r2SCAN+rVV10 with HSE06 band edges gives a vertical PtTeSe/WS$_2$ heterostructure of monolayers an electron barrier from the lower sheet into the upper of -0.706 eV.